Calculated properties

r²SCAN-D4//ωB97X-D3(BJ) run on gas-phase ion-pair formation e⁻ + ZnEt(NMe2) → Zn(NMe2)⁻ + C2H5⁺ + e⁻ (remark: not checked against measurements) finished: thermochemical threshold energy at 0 K = 9.66 eV
ωB97X-D3(BJ) run on gaseous C6HF5⁺, doublet, cation of: pentafluorobenzene finished: zero-point energy = 1.643 eV
B3LYP-D4/C-PCM run on Ga2O3 cluster model Ga(OH)2(H2O)-OGa(OH)2(H2O) in the intermediate state of its Ga–O bond-breaking reaction with Cl⁻ in water, 3 further explicit waters, etchant at 1 mol/L, a path on which the metal first binds the new group; at this point: with the bond whole and a new group other than water on the metal finished: Ga-O distance (bond to the leaving group) = 1.897 Å, Ga-Cl distance (new bond) = 2.218 Å, angle between the new bond and the bond to the leaving group = 109 degrees
LAK + Landauer transport run on B at the symmetric tilt GB in hcp Ru with boundary plane (11-23) and tilt axis [1-100], solute in interstitial positions, 3.63 per nm² of boundary area (remark: the same calculation in r2SCAN missed its lab check on pure metals' clean boundaries; may not be converged) finished: specific resistance added to the clean boundary's = 0.034 fΩ m², specific resistance = 0.690 fΩ m², mean electron reflection probability = 54.7 %, Landauer conductance per area = 0.7920 ×10¹⁵ S/m²
r²SCAN+rVV10 run on F-substituted rutile TiO2(110) (initially bare, 2.6 O/nm² replaced, 2 F per O), periodic surface cell, 1.15 nm² in area (remark: sensitive to the slab's thickness) finished: shift of the vacuum level from the unmodified surface (against the potential deep in the slab) = 0.89 eV
rev-vdW-DF2//r²SCAN+rVV10 run on SiOCH, modeled as methylated amorphous SiO2 with 2.8 Si-CH3 and 1.4 OH per nm², tetrakis(dimethylamido)hafnium adsorbed, 1.45 nm² of surface per supercell (remark: not checked against measurements; one patch of a glass that a learned potential made; the slab may have a lower form) finished: molecular adsorption energy (negative if bound) = -1.01 eV
r²SCAN+rVV10 run on 7-cation-layer free-standing (0001) slab of hexagonal wurtzite AlN (P63mc), without adsorbed species (remark: not checked against measurements; it may have no barrier to the lower form; only metastable) finished: spacing between cation layers 1 and 2 (counted from the polarization's positive face) = 2.495 Å, spacing between cation layers 2 and 3 (counted from the polarization's positive face) = 2.450 Å, spacing between cation layers 3 and 4 (counted from the polarization's positive face) = 2.448 Å, spacing between cation layers 4 and 5 (counted from the polarization's positive face) = 2.448 Å, spacing between cation layers 5 and 6 (counted from the polarization's positive face) = 2.453 Å, spacing between cation layers 6 and 7 (counted from the polarization's positive face) = 2.447 Å
r2SCAN run on Al0.83Sc0.17N in the NaCl (B1) structure containing 12.5% yttrium on the metal sites, no applied stress, one SQS realization with cell contents Al34Sc8Y6N48 (remark: the same calculation in r2SCAN+rVV10 missed its lab check) finished: energy relative to the wurtzite phase = 267.4 meV per formula unit
r2SCAN run on amorphous InGaZnO4, O atom (bonded to 1 In, 1 Ga and 1 Zn; 3.04 Å from the defect) at an O vacancy holding two H (charge 0; as two H on metals; the missing O was bonded to 1 In, 1 Ga and 1 Zn; nearest metals Ga at 1.9 Å, Zn at 2.3 Å, In at 2.5 Å, Ga at 2.8 Å and Ga at 3.1 Å) (remark: such values missed their lab check; a learned potential made the glass; includes a lasting rearrangement of the glass) finished: quadrupole coupling C_Q of ¹⁷O = 5.26 MHz, field-gradient asymmetry η = 0.16
BEEF-vdW on rescaled rev-vdW-DF2 geometries run on layer of atomic F on the Al/Ni-terminated NiAl(110) surface, F coverage of 10.0 atoms/nm² (remark: the same calculation in rev-vdW-DF2 missed its lab check on pure metals; metastable, as a structure with a displaced host atom lies lower) finished: mean adsorption energy per F atom (F taken from gaseous HF minus ½ H2, negative if exothermic) = -1.08 eV
TASK run on interstitial H near the interfaces of the HfO2/SiO2/Si(001) structure, 0.2 Å into Si, measured from interface 1, the upper (001) Si face in contact with SiO2, 2 Si bonds (q = +1), 1 Si bonds (q = -1) (remark: one site in one model; the same calculation in HSE06 missed its lab check) finished: effective correlation energy U (charge 0) = 0.00 eV
rev-vdW-DF2 run on Al(acac)(CH3) adsorbed on Cu(111), acac: acetylacetonate (remark: this method missed its lab check) finished: formation energy (against Al(s), CH4(g), H2O(g) and H2(g)) = 2.96 eV